We ran PBEsol on Ga3Al3Pd4 (Pm, monoclinic) (Pm order with 61% unlike pairs) and found that its density of states within about 0.4 eV of the Fermi level is 0.259 states/eV per atom and its energy relative to the P2/c order is 2.151 meV/atom.

We ran rVV10 on C4N5Te3 (P-1, triclinic) (at 4.5 GPa) and found that its density of states within about 0.4 eV of the Fermi level is 0.208 states/eV per atom.

We ran r2SCAN on Mo2V2TaSi10 (I4/mmm, tetragonal) and found that its density of states within about 0.4 eV of the Fermi level is 0.269 states/eV per atom.

When Nb3GeO6 (P6322, hexagonal) (+1.6% biaxial strain in the (0001) plane) is calculated with PBEsol, the density of states within about 0.4 eV of the Fermi level is 0.439 states/eV per atom, the energy relative to the unstrained cell is 8.767 meV/atom and the mean in-plane stress, positive in tension is 6.785 GPa.